| Crystal | System | Theory | Effective coordination of Ca atoms | Average bond distance of Ca to its bonded neighbors [Å] | Effective coordination of Zr atoms | Average bond distance of Zr to its bonded neighbors [Å] | Effective coordination of O atoms | Average bond distance of O to its bonded neighbors [Å] |
|---|---|---|---|---|---|---|---|---|
| polar orthorhombic (Pca21) ZrO2 with Ca on 3.12% of the cation sites and compensating vacancies on 1.56% of the O sites | (111) film at -3% biaxial strain, one quasi-random Zr31CaO63 cell | r2SCAN+rVV10 | 6.1 | 2.281 | 6.6 | 2.122 | 3.4 | 2.124 |